MgPtAgGa [F-43m, #216], In-on-Mg substitution (InMg), substituted fraction x = 1/8 | TM (remark: doubtful: it includes the strain energy of another functional's geometry) | substitution energy 0.73 eV
La3Pt2CuIn3(10-10) surface [P-62m, #189], 6.7 Å thin film | HISS (remark: doubtful) | density of states within about 0.2 eV of the Fermi level 0.469 states/eV per atom
Ba4AlIn3Sn4H4 [P3m1] | DFT-r2SCAN | formation energy -0.60 eV/atom
Ca2PdIn [P4/mmm], neutral H interstitial, 32-atom cell, from the pure elements | vdW-DF3-opt2 (remark: doubtful: it includes the strain energy of another functional's geometry) | formation energy -0.38 eV
FePtCu2(100) surface [I-4m2, #119], 3.7 Å thin film | DFT-r2SCAN | calculated band gap 0.00 eV
Hf7TiC8 [C2/m, #12], neutral C vacancy defect (VC) (site 3 of 3), 32-atom host supercell, chemical potentials taken from the elemental phases | PET-OMAD-S (machine-learned potential) | formation energy 1.50 eV
BaMgAl2Si [Imm2, #44] | DFT-r2SCAN | density of states within about 0.4 eV of the Fermi level 0.289 states/eV per atom
GdO2 [C2/m, #12], S-on-O substitution (SO) (4-fold site), substituted fraction x = 1/16 | MS1 | net spin moment of the cell 56 μB | largest spin moment on one atom 6.826 μB
SrLa2HfO6 [R3, #146], neutral La vacancy defect (VLa) (site 1 of 2), 40-atom supercell | HISS (remark: doubtful) | calculated widest gap near the Fermi level 3.159 eV
Rb2NaMnF6(100) surface [I4/mmm, #139], 5.9 Å thin film | DFT-HSE06 | electron affinity 2.77 eV
alpha-P3N5 [C2/c, #15], S-on-N substitution (SN) (site 3 of 3), substituted fraction x = 1/30 | DFT-PBEsol | net spin moment of the cell 1 μB | largest spin moment on one atom 0.131 μB
SrZn3 [C2/m, #12], Al-on-Zn substitution (AlZn) (site 3 of 3), substituted fraction x = 1/27 | DFT-r2SCAN | substitution energy -0.17 eV
Cs4Pd2TeSe3 [Pm, #6] | DFT-PBEsol | mean electronic relative permittivity 6.977 | long-wavelength refractive index (mean over directions) 2.641
LaY14Zr [P4/mmm, #123], neutral La-on-Y antisite (LaY) (site 4 of 5), 32-atom host supercell, chemical potentials taken from the elemental phases | DFT-PBEsol | formation energy 0.03 eV
Bi2TeO5 [Aem2, #39], P-on-Bi substitution (PBi) (3-fold site), substituted fraction x = 1/8 | r2SCAN+D3(BJ) | lattice constant a 11.63 Å | lattice constant b 16.12 Å | lattice constant c 5.502 Å | mean distance from the doped site to its 3 nearest neighbours 1.641 Å | change in volume per atom -1.643 %
Pd6CuZn2 [Fmmm, #69] | HSE12s | density of states within about 0.4 eV of the Fermi level 0.291 states/eV per atom
NbV4Mn5(101) surface [P4/mmm, #123], 11.3 Å thin film | r2SCAN+rVV10 | density of states within about 0.2 eV of the Fermi level 0.650 states/eV per atom
NiSe [P-3m1, #164], neutral Se vacancy defect (VSe), 36-atom supercell | MS1 | density of states within about 0.4 eV of the Fermi level 0.795 states/eV per atom
TaAu2Cu [P4/mmm, #123] | DFT-HSE06 | calculated band gap 0.00 eV
Ti3PtSi4 [Pm], Ta substituting for Ti (site 3 of 3), 1 in 12 | DFT-r2SCAN | substitution energy 0.71 eV
Zn2SnSe4 [P-42m, #111], neutral Zn-on-Sn antisite (ZnSn), 28-atom host supercell, chemical potentials taken from the elemental phases | optB88-vdW (remark: doubtful: it includes the strain energy of another functional's geometry) | formation energy 1.17 eV
MgCuP [P6_3mc, #186] | PET-OMat-S (machine-learned potential) | volume 15.1 Å³/atom
Pt3SeS5 [Cm, #8] | rVV10 | formation energy -0.45 eV/atom
CsRbPtC2 [P3m1, #156] | DFT-PBEsol | bulk modulus 39 GPa